Calculated properties

HfZr3N4 [R-3m, rhombohedral], -2.25% uniaxial strain along [0001], other dimensions held by GGA-PBEsol (remark: doubtful) => ΔE vs. the undeformed cell 8.861 meV/atom
Y2Se2Te [I-4m2, tetragonal], at 6 GPa by mBJ => computed energy gap 0.7 eV
GeSe [Cmcm] by HSE06@PBE => computed energy gap 0.8 eV [measured: GeSe (orthorhombic distorted rocksalt, Pnma): band gap = 1.1 eV]
CaFe2HfO6 [R32, rhombohedral], at 1.5 GPa by GGA-PBEsol => unit-cell edge length a 5.317 angstrom, c lattice constant 12.35 angstrom, ρ 7.023 g/cm^3, ⟨d_NN⟩ 1.957 angstrom, minimum distance from O to its nearest neighbors 1.880 angstrom, maximum distance from O to its first-shell neighbors 2.013 angstrom
Mn3Co3Ga2 [P-4m2] by PET-OMat-S (machine-learned potential) => c44 93.83 GPa
high-temperature clinoenstatite (MgSiO3) [C2/c] by SevenNet-0 (machine-learned potential) => heat of formation -2.8 eV per atom [measured: MgSiO3 (orthoenstatite, Pbca): formation enthalpy = -1546.3 kJ/mol (298 K, calorimetry)]
Ge2SbGaTe5 [P3m1, trigonal], +2% biaxial strain in the (0001) plane by DFT-LDA => computed energy gap 0.0 eV
Ag3Zn3AlSn [Pm, monoclinic] by GGA-PBEsol => computed energy gap 0.0 eV
ilmenite TiFeO3 [R-3], +2% uniaxial strain along [0001] by GGA-PBE => electronic DOS in a window of about ±0.2 eV centered on the Fermi energy 0.418 states/eV per atom, spin polarization near the Fermi level -100 %, largest on-site spin moment 3.498 Bohr magnetons [measured: unstrained TiFeO3 (R-3): ordered moment = 4 μB (for Fe, approximate, neutron diffraction)]
Cd2Sn2SSe3 [R3m, rhombohedral] by HSE => computed energy gap 0.4 eV
Bi [I41/amd, tetragonal] by GGA-PBEsol => ρ 10.72 g/cm^3, ⟨d_NN⟩ 3.241 angstrom, unit-cell edge length a 6.270 angstrom, c lattice constant 3.293 angstrom, average of the 6 shortest interatomic distances from the Bi site 3.259 angstrom [measured: Bi (A7, R-3m): density = 9.79 g/cm³ (298 K)]
Bi3SbTe6, atomically thin sheet, +0.8% biaxial strain in its plane by r²SCAN => ⟨d_NN⟩ 3.069 angstrom, thickness between the outermost atoms 7.460 angstrom, minimum distance from Bi to its nearest neighbors 3.042 angstrom, maximum distance from Bi to its first-shell neighbors 3.309 angstrom
Al3As2P [P3m1, trigonal] by GGA-PBE => frequency of the lowest Γ-point optical mode (negative values denote imaginary frequencies) 68.43 cm-1, ⟨ε_∞⟩ 9.027, n_∞ (orientational average) 3.005, linear birefringence (e-ray index minus o-ray index) -0.002
Ba2BiTaO6 [R-3], +1.6% biaxial strain in the (0001) plane by GGA-PBEsol => average in-plane stress (tensile positive) 3.676 GPa
PbSi3C2Ge2 [Cm, monoclinic] by GGA-PBE => electronic DOS in a window of about ±0.2 eV centered on the Fermi energy 0.253 states/eV per atom
LaTeCl [P4/nmm, tetragonal], -3.6% uniaxial strain along [110] by GGA-PBEsol (remark: doubtful: two programs disagree under PBEsol) => harmonic mean of the directional hole effective masses 0.370 m0
MoO2, atomically thin sheet, +4% biaxial strain in its plane by r²SCAN => ΔE vs. the undeformed cell 69.79 meV/atom, mean in-plane 2D stress (positive = tensile) 11.45 N/m
NiO [R-3m], +1.2% uniaxial strain along [0001] by revPBE => net spin moment 0.0 μ_B/atom
W2Mo2Se7Te [P3m1] by HSE06@PBE => computed lowest direct bandgap 1.860 eV
CsGaS2-mC16 [C2/c, monoclinic], +1% uniaxial strain along [010], other dimensions held by PBE+D4 => computed energy gap 3.1 eV
ZrV2N3 [Immm, orthorhombic] by GGA-PBEsol => ρ 6.739 g/cm^3, ⟨d_NN⟩ 2.055 angstrom, unit-cell edge length a 2.986 angstrom, unit-cell parameter b 4.283 angstrom, c lattice constant 9.058 angstrom, average of the 6 shortest interatomic distances from the V site 2.107 angstrom
GaAlPSb [R3m, rhombohedral], +1.5% biaxial strain in the (10-10) plane by GW (G0W0@PBE) => computed lowest direct bandgap 0.941 eV
Sc3CoB2C2 [Imm2] by GGA-PBEsol => unit-cell edge length a 3.478 angstrom, unit-cell parameter b 4.415 angstrom, c lattice constant 12.13 angstrom, ρ 4.268 g/cm^3, ⟨d_NN⟩ 1.911 angstrom, minimum distance from Co to its nearest neighbors 2.057 angstrom
Ag2TaNbO6 [R3, rhombohedral] by SevenNet-0 (machine-learned potential) => frequency of the lowest Γ-point optical mode (negative values denote imaginary frequencies) 48.99 cm-1
Sr2ZrNbO6 [P4/mmm] by SevenNet-0 (machine-learned potential) => Hill shear modulus 71.48 GPa, VRH Young's modulus 186.2 GPa, isotropic Poisson ratio (VRH) 0.302, longitudinal wave velocity of the polycrystalline aggregate 6.898 km s⁻¹, speed of sound (shear waves, polycrystal) 3.671 km s⁻¹, Debye characteristic temperature from elastic data 503.6 K
LiMg2 [P63/mmc, hexagonal], +2% uniaxial strain along [0001] by GGA-PBEsol => volume 22 Å³/atom
WSn3S7Se, atomically thin sheet by HSE03 (remark: doubtful: this k-mesh is coarse for a metal) => E_vac − E_F 5.7 eV
In6Se5S, atomically thin sheet by GGA-PBE => computed energy gap 1.7 eV
Cd2Zn2Se3Te [Cm, monoclinic], -1.5% biaxial strain in the (001) plane by r²SCAN => ΔE vs. the undeformed cell 3.016 meV/atom, average in-plane stress (tensile positive) -1.107 GPa
MoTiS3Te [P3m1, trigonal] by PBE+D3(BJ) => heat of formation -0.9 eV per atom
ZrTa2 [I4/mmm, tetragonal], -1.5% uniaxial strain along [001] by GGA-PBEsol => unit-cell edge length a 3.367 angstrom, c lattice constant 10.10 angstrom, ρ 13.14 g/cm^3, ⟨d_NN⟩ 2.842 angstrom, minimum distance from Ta to its nearest neighbors 2.764 angstrom, maximum distance from Ta to its first-shell neighbors 3.367 angstrom
ZrSiO4 [P4/nbm, tetragonal], +1.5% shear strain between [100] and [001] by GGA-PBE => computed energy gap 3.4 eV [measured: unstrained ZrSiO4 (body-centred tetragonal, I41/amd): band gap = 6.5 eV (approximate)]